With LDA, we obtain for Na3Mn2SbO6 (space group C2/m) a max. atomic spin moment ms of 4.715 μB.
Calculations on tetragonal manganese aluminum silicide (MnAlSi) (space group #129) with PBEsol yield a density of states N(E) averaged over approximately EF ± 0.4 eV of 0.542 states/eV per atom, a spin polarisation of the electronic states near the Fermi level of -43.11 % and a max. atomic spin moment ms of 1.589 μB.
Calculations on the (1 1 0) facet of tetragonal BaPdCuGa2 intermetallic (space group #129) (8.7 Å thick film) with r2SCAN yield a density of states N(E) averaged over approximately EF ± 0.2 eV of 0.551 states/eV per atom.
With PBEsol, we obtain for a neutral silver-on-platinum antisite defect in rhombohedral Pt2AgSn4 intermetallic (space group #166) (28-atom cell, chemical potentials of the pure elements) a defect formation enthalpy ΔHf of 1.57 eV.
Calculations on a neutral native oxygen interstitial in rhombohedral YZnAsO (space group #166) (32-atom cell, chemical potentials of the pure elements) with r2SCAN yield a defect formation enthalpy ΔHf of -2.14 eV.
With PBEsol, we obtain for the (1 0 1) facet of tetragonal strontium bismuth fluoride (Sr2BiF2) (space group #139) (7.8 Å thick film) an E_surf of 0.63 J/m².
Calculations on the (1 0 0) tetragonal FrNa2SbS4 surface (space group #121) (3.7 Å thick film) with HISS yield a calculated Eg of 3.67 eV.
With r2SCAN, we obtain for Cr substituting for Ge in Ga2GeO5 (space group Pnnm) (1 in 4) (remark: doubtful) a max. atomic spin moment ms of 1.644 μB.